We ran r2SCAN+U on K2NiF4-type NiRb2F4 and found that its mass density is 4.43 g/cm³ and its formation energy with respect to competing phases is -14 meV atom⁻¹.